DFT results

R-3c Al2O3(01-12) on P63mc AlN(10-10) by r2SCAN+rVV10 with HSE06 band edges -> VBO (Al2O3 − AlN) -1.45 eV, CBO (Al2O3 − AlN) 1.10 eV